DFT results

Formula, Symmetry, Functional, Result
Sc2Ta2C3N, R-3m, r2SCAN meta-GGA, bulk modulus B 257 GPa
Fe2OF3, Amm2, r2SCAN+U, shear modulus μ 47 GPa; Young's modulus 126 GPa